{"compound": "monoclinic HfO2(-111) hydroxylated to 2.3 bridged and 2.3 terminal OH groups/nm²", "system": "surface Hf atom (bonded to 6 O, and to N of the adsorbate; 1.5 Å below the adsorbate-free surface's top heavy atom) beside intact adsorbed HfCp(NMe2)3, coverage 0.76 per nm²", "method": "r2SCAN ΔSCF on r2SCAN+rVV10 geometries", "remark": "its lab check passed, but had no case like this; less sure for a transition metal in a compound", "Hf 4f7/2 binding energy shift relative to the substrate peak [eV]": 0.13, "initial-state contribution to the Hf 4f7/2 core-level shift relative to the substrate peak [eV]": 0.14, "ΔBE_final(Hf 4f7/2) vs. substrate peak [eV]": -0.01}